Crystal, Space group, Case, Functional, Remark, Result, expt.
Mg2Zn3SeSTe3, C2221, -, DFT-r2SCAN, -, average volume per atom 27.2 Å³ per atom, -
RhNi5Cu4, P4/mmm, -, DFT (LDA), -, density of states within about 0.2 eV of the Fermi energy 1.439 states/eV per atom; maximum local spin moment 0.383 μB, -
Sn2BiSbTe5, P1, P1 order with 33% unlike pairs, DFT-r2SCAN, -, total-energy difference E − E(ordered Cm) 1.808 meV per atom, -
C₁₄H₁₀N₂, P2₁/c, under an applied pressure of 1 GPa, HSE06+D3(BJ), without LO-TO splitting, highest Γ-point phonon frequency 3616 cm^-1, -
Sn₈GePb₇, P4̄, under an applied pressure of 0.5 GPa, DFT-r2SCAN, -, dilatation ΔV/V -1.343 %, -
NbMoCo₆ intermetallic, P6̄m2, -, DFT-r2SCAN, -, enthalpy of formation 0.05 eV atom⁻¹, -
HfPd intermetallic, P4/nmm, -, PET-MAD-S 1.6 (machine-learned potential), -, C44 57.60 GPa; ν_VRH 0.338; longitudinal wave velocity of the polycrystalline aggregate 3.651 km s⁻¹; isotropic aggregate VS 1.808 km s⁻¹; θD from the mean sound velocity 229.3 K, -
AgCuSe (silver copper selenide), P6₃/mmc, -, DFT-PBEsol, -, theoretical density 8.130 g/cm3; average nearest-neighbor distance 2.570 Å; a-axis length 4.124 Å; c 6.944 Å; average distance from the Ag site to its 12 nearest neighbors 2.947 Å, AgCuSe (eucairite): density 7.7 g/cm³
Hf₅RhIr₄ intermetallic, P4/mmm, -, DFT-r2SCAN, -, theoretical density 17.07 g/cm3; average nearest-neighbor distance 2.826 Å; a-axis length 3.088 Å; c 18.00 Å; average distance from the Ir site to its 8 nearest neighbors 2.833 Å, -
Fe₂BiNbO₆ (iron bismuth niobium oxide), R3, -, r2SCAN+rVV10, -, maximum local spin moment 3.675 μB, -
MgCd2Y3Au2Ag, Amm2, Amm2 order with 33% unlike pairs, DFT-r2SCAN, -, enthalpy of formation -0.64 eV atom⁻¹, -
Rb2TlCl5, I4mm, on the lattice of Cs2TlCl5, DFT-r2SCAN, -, theoretical lowest direct band-gap energy E_dir 2.778 eV, -
Ga₂S₂ClI, Pmm2, -, r2SCAN+rVV10, doubtful, hole conductivity effective mass (directional harmonic mean) 0.473 m₀, -
Cd2MgWO6, P21/c, on the lattice of Ca2MgWO6, DFT-PBEsol, -, photon energy at which the absorption coefficient reaches 10 μm⁻¹ 2.953 eV; reflectivity at 589 nm 22.15 %; optical constant n at 589 nm 2.778; optical constant k at λ = 589 nm 0.000; optical constant n at 193 nm 1.483; optical constant k at λ = 193 nm 0.800, -
ZrIr₈ intermetallic, I4/mmm, -, DFT-PBEsol, -, average volume per atom 14.7 Å³ per atom, -
MoRu₂Zn intermetallic, Fm3̄m, -, vdW-DF3-opt1, -, average volume per atom 13.9 Å³ per atom, -